adsorbed MoO<sub>2</sub>F<sub>2</sub> on Mo(110) with preadsorbed C<sub>2</sub>H<sub>5</sub> at 3.6 per nm², cell cross-section 1.12 nm^2
functional: optB88-vdW//rev-vdW-DF2
remark: the same calculation in rev-vdW-DF2 missed its lab check on clean surfaces; it may split as it lands
ΔΔE_ads vs. clean surface (positive = weaker binding): 0.04 eV

atomic H adsorbed on Ru(10-15) precovered with 1.8 (Cp) per nm², 1.69 nm² cell
functional: optB88-vdW//rev-vdW-DF2
remark: the same calculation in rev-vdW-DF2 missed its lab check on clean surfaces; the clean surface's cell may differ in width
ΔΔE_ads vs. clean surface (positive = weaker binding): 0.03 eV

Rh(C2H4)2(acac) adsorbed on Rh(111) precovered with 10.2 O per nm², 1.57 nm² cell, acac: acetylacetonate
functional: RPBE//rev-vdW-DF2
remark: the same calculation in rev-vdW-DF2 missed its lab check on clean surfaces; includes a transfer of charge that depends on the cell, and is probably overstated; it may split as it lands; it binds differently on the clean surface
ΔΔE_ads vs. clean surface (positive = weaker binding): -0.04 eV